compound & functional & remark & ΔE of reaction with adsorbates at infinite separation [eV] \\
\hline
CH$_2$NC* dissociation into CH$_2$* and CN* on the Al/Ir-terminated IrAl(110) surface & r²SCAN+rVV10//rev-vdW-DF2 & not checked against measurements & 0.04 \\